According to PET-OMAD-S+D3(BJ) (machine-learned potential), InAl2Te3 (space group C2/m) has a GH of 16.45 GPa, a Hill Young's modulus EH of 41.81 GPa, a highest Γ-point phonon frequency of the simulation cell of 411.0 cm^-1 and a ν_VRH of 0.271.

At the SevenNet-l3i5 (machine-learned potential) level, Ba2CuO2F (space group R-3m) shows a GH of 11.36 GPa, a Hill Young's modulus EH of 31.19 GPa, a single-crystal elastic constant C11 of 63.81 GPa, a single-crystal elastic constant C12 of 41.47 GPa, a single-crystal elastic constant C13 of 31.53 GPa and a single-crystal elastic constant C33 of 44.11 GPa.